| formula | space group | system | functional | remark | result |
|---|---|---|---|---|---|
| AuSnSb | Pbca, No. 61 | - | OFR2 | - | calculated E_g 0.00 eV |
| ZrPdSn | P63/mmc | (10-10) surface, 12.1 Å film | DFT-r2SCAN | - | nearest-neighbor distance averaged over all atoms 2.786 Å; geometric slab thickness excluding atomic radii 10.92 Å; shortest nearest-neighbor distance 2.612 Å |
| Al5NAs4 (010) | Cm, No. 8 | t_film = 7.7 Å | DFT (LDA) | doubtful: it includes the strain energy of another functional's geometry | γ_surf 0.79 J m⁻² |
| CaIr2GaSi | P4/nmm, No. 129 | - | DFT-r2SCAN | - | formation energy from the elements -0.90 eV atom⁻¹ |
| Sn2Ge3S2Se3 | Cm, No. 8 | neutral vacant S site (VS) (5-fold site), 50-atom supercell, referenced to the pure elements | DFT-r2SCAN | doubtful: it includes the strain energy of another functional's geometry | formation enthalpy 1.79 eV |
| strontium zirconium selenide (010) | Pnma, No. 62 | t_film = 5.9 Å | r²SCAN+D3(BJ) | - | VBM depth below vacuum 6.13 eV |
| Pd3Au2SnAs2 | Cm, No. 8 | - | DFT (LDA) | - | calculated E_g 0.00 eV |
| Ni3In | Pm-3m, No. 221 | Cd replacing In (CdIn), 1 in every 8 substituted | DFT-r2SCAN | doubtful | ΔE_sub 0.85 eV |
| Sc2InN3 (010) | Pmmn, No. 59 | t_film = 4.5 Å | DFT-r2SCAN | - | VBM depth below vacuum 3.94 eV |
| VCr2Pt8 (001) | Immm, No. 71 | t_film = 17.3 Å | vdW-DF2 | - | total magnetic moment per atom 0.49 μB/atom |
| Pd4Cu3In2 | C2/m | (010) surface, 8.1 Å film | DFT-PBEsol | - | γ_surf 1.51 J m⁻² |
| ZrTiGe2O8 | Cm, No. 8 | neutral vacant Ge site (VGe) (6-fold site), cell size N_atoms = 36 | DFT (LDA) | - | total magnetization of the cell 4.002 μB; maximum spin magnetic moment on a single atom 0.822 μB |
| Th2Al2C3 (010) | Pnnm, No. 58 | t_film = 17.3 Å | r²SCAN+SOC | - | average DOS within approximately ±0.2 eV of the Fermi level 0.187 states/eV per atom |
| ScPtAl | Pnma | - | DFT-r2SCAN | - | average DOS within approximately ±0.4 eV of the Fermi level 0.490 states/eV per atom |
| Sr2Pt3Ga4Sn | P-4m2, No. 115 | neutral vacant Pt site (VPt) (5-fold site), 30-atom supercell, referenced to the pure elements | DFT-r2SCAN | - | formation enthalpy 2.41 eV |
| Zr2TiN2 (010) | C2/m, No. 12 | t_film = 9.2 Å | WC | - | average DOS within approximately ±0.2 eV of the Fermi level 0.539 states/eV per atom |